DFT results

PBEsol gives a (100) surface slab of Pt<sub>7</sub>Rh<sub>3</sub> (about 14 Å thick ({110} on the underlying cubic axes), with Pd for the outermost Pt) a density of states within about 0.2 eV of the Fermi level of 1.899 states/eV per atom.